Calculated properties

Task: estimate the r2SCAN+rVV10 result for a superlattice of alternating (111) layers of perovskite SrTiO3 and SrSnO3 (alternating layers 1 and 1 cation planes thick, mechanically free) (remark: not checked against measurements).
Answer: energy of formation from the perovskites, 0.5 SrTiO3 + 0.5 SrSnO3 37.2 meV per formula unit